tetragonal Ga2Te (space group P42/ncm) by r²SCANh => formation energy -0.3 eV/atom
rhombohedral ordered CuSe0.5S0.5 (space group R3m) by r²SCAN+rVV10 => formation energy -0.2 eV/atom